Simulation summary

Within r2SCAN meta-GGA, PdSe (palladium(II) selenide) [P4₂/mmc] is found to have a computed energy gap of 0.00 eV. Experiment gives PdSe (B34, P42/m) a band gap of 0.2 eV (polycrystal, thermal gap, n-type).
Within DD-r²SCANH with spin-orbit coupling, Tl₂Te₃O₇ [P1̄] is found to have an energy by which the lowest direct gap exceeds the band gap with the DD-r2SCANH functional of 0.11 eV.